Simulation summary

[transition-state theory on rev-vdW-DF2//r2SCAN+rVV10] α-cristobalite SiO2(101) surface with 4.9 Cl atoms per nm², reaction Ru(tmm)(CO)3 → Ru(tmm)(CO)2* + CO (Ru(tmm)(CO)3 = tricarbonyl(trimethylenemethane)ruthenium), 1.63 nm² supercell, gas pressure 10 Pa (remark: this method missed its lab check on sticking probabilities): Arrhenius Ea of the reaction from the adsorbed state at 250 °C = 1.80 eV, base-10 logarithm of the unimolecular rate constant from the adsorbed state in s⁻¹ at 250 °C = -3.1, log10 of the reverse rate constant in s⁻¹ at 250 °C = 10.6, log10 of the reaction probability per impingement at T = 250 °C = -17.9